Relaxed structures from a DFT study of the reaction Ti(CH3)Cl3* → Ti(CH2)Cl3* + H* on Al-terminated Al3Ti(110) precovered with 17.9 Ti per nm²

They can include metastable forms and reference structures, such as a clean host or a free molecule. Learned potentials proposed many of the starting structures, and made any amorphous part.

A slab (Al66Ti43), relaxed in rev-vdW-DF2 with the first 48 atoms held:
109
Lattice="10.842 0 0 -2.7105 12.9145 0 0 0 27.5" pbc="T T F"
Al 1.355 2.152 6
Al 4.066 2.152 6
Al 6.776 2.152 6
Al 9.487 2.152 6
Al -1.355 6.457 6
Al 1.355 6.457 6
Al 4.066 6.457 6
Al 6.776 6.457 6
Al -1.355 10.762 6
Al 1.355 10.762 6
Al 4.066 10.762 6
Al 6.776 10.762 6
Al 0 0 7.355
Ti 2.711 0 7.355
Al 5.421 0 7.355
Ti 8.132 0 7.355
Ti 0 4.305 7.355
Al 2.71 4.305 7.355
Ti 5.421 4.305 7.355
Al 8.132 4.305 7.355
Al 0 8.61 7.355
Ti 2.711 8.61 7.355
Al 5.421 8.61 7.355
Ti 8.131 8.61 7.355
Al 1.355 2.152 8.71
Al 4.066 2.152 8.71
Al 6.776 2.152 8.71
Al 9.487 2.152 8.71
Al -1.355 6.457 8.71
Al 1.355 6.457 8.71
Al 4.066 6.457 8.71
Al 6.776 6.457 8.71
Al -1.355 10.762 8.71
Al 1.355 10.762 8.71
Al 4.066 10.762 8.71
Al 6.776 10.762 8.71
Ti 0 0 10.066
Al 2.711 0 10.066
Ti 5.421 0 10.066
Al 8.132 0 10.066
Al 0 4.305 10.066
Ti 2.71 4.305 10.066
Al 5.421 4.305 10.066
Ti 8.132 4.305 10.066
Ti 0 8.61 10.066
Al 2.711 8.61 10.066
Ti 5.421 8.61 10.066
Al 8.131 8.61 10.066
Al 4.063 2.152 11.416
Al 6.779 2.155 11.411
Al 9.492 2.153 11.426
Al 4.064 6.447 11.426
Al -1.354 6.455 11.428
Al 1.355 6.454 11.422
Al 6.778 6.456 11.444
Al -1.355 10.761 11.425
Al 1.356 10.764 11.431
Al 4.065 10.771 11.428
Al 6.777 10.763 11.426
Al 1.355 2.149 11.45
Ti 8.134 0.004 12.737
Ti 5.424 4.301 12.743
Ti 2.724 8.615 12.73
Ti 8.129 8.61 12.739
Al 0.006 0.007 12.772
Al 5.422 0.011 12.757
Ti 0.007 4.308 12.794
Al 2.709 4.296 12.758
Al 8.136 4.308 12.774
Al 0.006 8.609 12.762
Al 5.42 8.604 12.753
Ti 0.004 12.906 12.764
Al 6.792 2.159 14.141
Al 4.037 2.154 14.152
Al 9.515 2.163 14.173
Al 4.088 6.401 14.203
Al 1.362 6.463 14.17
Al 9.474 6.471 14.18
Al -1.349 10.744 14.176
Al 1.361 10.765 14.215
Al 4.07 10.833 14.215
Al 6.757 10.771 14.185
Al 1.337 2.14 14.283
Al 6.79 6.446 14.256
Ti 5.39 0.105 15.502
Ti 8.194 4.235 15.518
Ti 2.658 4.33 15.492
Ti -0.001 8.572 15.524
Ti 2.743 8.6 15.464
Ti 5.353 8.619 15.462
Ti 8.139 12.844 15.527
Ti 8.143 0.106 15.558
Ti 5.43 4.18 15.559
Ti 8.068 8.683 15.572
Ti 0.01 12.858 15.618
Ti 0 4.512 15.703
Ti 6.782 2.134 16.898
Ti 9.654 2.105 16.914
Ti 3.942 2.259 16.889
Ti 9.335 6.509 16.916
Ti -1.333 10.722 16.926
Ti 1.328 1.79 17.036
Ti 4.091 5.988 17.037
Ti 1.557 6.706 16.964
Ti 6.575 6.826 17
Ti 1.493 10.444 16.989
Ti 6.515 10.534 16.963
Ti 3.999 11.273 17.037
Ti 3.981 8.646 17.766
